Al(C$_{2}$H$_{5}$)$_{2}$F(ads) on NiAl(110) with Al/Ni termination by rev-vdW-DF2 -> minimum adsorbate–surface Al–Ni distance 2.51 Å, minimum Al(ads)-Al(surf) bond distance 2.97 Å, minimum adsorbate–surface F–Al distance 1.86 Å, longest Al–C bond in the adsorbed species 2.00 Å, d(C–C) in the adsorbate 1.53 Å, intra-adsorbate Al–F bond length 1.87 Å